{"formula": "interstitial C atom in the vicinity of the a-Al2O3/a-InGaZnO4 interface", "case": "0.8 Å into the amorphous InGaZnO4 from interface 1, bonded to 1 Ga + 1 O at charge +2", "xc": "r2SCAN", "remark": "one site in one model; shallow levels aren't counted", "stable charge q between the valence and conduction band edges of a-InGaZnO4 [e]": 2}
{"formula": "interstitial F atom in the vicinity of the a-HfO2/a-InGaZnO4 interface", "case": "5.0 Å into the amorphous InGaZnO4 from interface 2, bonded to 1 In + 1 Zn at charge -1", "xc": "TASK", "remark": "one site in one model; shallow levels aren't counted", "stable charge q between the valence and conduction band edges of a-InGaZnO4 [e]": -1}
{"formula": "In on Si's site near the interface of amorphous SiO2 on amorphous InGaZnO4 (model 2)", "case": "3.0 Å into the amorphous SiO2 from interface 1, at a site bonded to 4 O", "xc": "TASK", "remark": "one site in one model; shallow levels aren't counted; a charge that is stable in HSE06 wasn't tried in r2SCAN", "stable charge q between the valence and conduction band edges of a-InGaZnO4 [e]": -1}